Compound  Symmetry  System  Functional  Result
Cu-Pd-Sn compound Cu2PdSn  P21/m  (010) surface, 6.6 Å film  r²SCAN  mean nearest-neighbor separation 2.630 angstrom; slab thickness d between the centres of the outermost atoms 4.823 angstrom; minimum nearest-neighbour distance 2.562 angstrom
Hf-Ni compound HfNi  -  (010) surface slab, about 15 Å thick, with Zr for the outermost Hf  GGA-PBEsol  mean nearest-neighbor separation 2.602 angstrom; thickness t measured between outermost atomic centres 12.42 angstrom; first-neighbor distance from a substitutional site to the film's host atoms 2.621 angstrom
2H-tungsten ditelluride  P63/mmc  2D sheet, 3 layers  rev-vdW-DF2  mean nearest-neighbor separation 2.742 angstrom; thickness t measured between outermost atomic centres 17.78 angstrom; average spacing between neighboring layers 7.069 angstrom
YPbPS  P4/mmm  (110) surface, 5.7 Å film  GGA-PBEsol  mean nearest-neighbor separation 2.721 angstrom; slab thickness d between the centres of the outermost atoms 2.837 angstrom; minimum nearest-neighbour distance 2.639 angstrom
Zn5SSe4  R3m  (11-20) surface, 4.0 Å film  GGA-PBE  mean nearest-neighbor separation 2.362 angstrom; slab thickness d between the centres of the outermost atoms 2.457 angstrom; minimum nearest-neighbour distance 2.268 angstrom
stishovite (SiO2)  P42/mnm  (100) surface, 8.4 Å film  r²SCAN  mean nearest-neighbor separation 1.728 angstrom; slab thickness d between the centres of the outermost atoms 8.058 angstrom; minimum nearest-neighbour distance 1.683 angstrom
bcc Fe  Im-3m  (001) surface, 9.9 Å film  GGA-PBE  mean nearest-neighbor separation 2.442 angstrom; slab thickness d between the centres of the outermost atoms 8.515 angstrom; minimum nearest-neighbour distance 2.434 angstrom
diplatinum silicide  I4/mmm  (101) surface, 16.4 Å film  GGA-PBEsol  mean nearest-neighbor separation 2.421 angstrom; slab thickness d between the centres of the outermost atoms 14.24 angstrom; minimum nearest-neighbour distance 2.362 angstrom
TlBi  F-43m  (110) surface, 9.9 Å film  GGA-PBE  mean nearest-neighbor separation 3.011 angstrom; slab thickness d between the centres of the outermost atoms 8.097 angstrom; minimum nearest-neighbour distance 3.007 angstrom
theta-Al2Cu  I4/mcm  (101) surface, 5.6 Å film  r²SCAN  mean nearest-neighbor separation 2.460 angstrom; slab thickness d between the centres of the outermost atoms 4.218 angstrom; minimum nearest-neighbour distance 2.407 angstrom
Zr3MoN4 (zirconium molybdenum nitride)  P-6m2  (11-20) surface, 4.7 Å film  GGA-PBE  mean nearest-neighbor separation 2.075 angstrom; slab thickness d between the centres of the outermost atoms 3.037 angstrom; minimum nearest-neighbour distance 2.015 angstrom
pyrite-type platinum diphosphide  Pa-3  (001) surface, 8.5 Å film  GGA-PBEsol  mean nearest-neighbor separation 2.236 angstrom; slab thickness d between the centres of the outermost atoms 6.755 angstrom; minimum nearest-neighbour distance 2.184 angstrom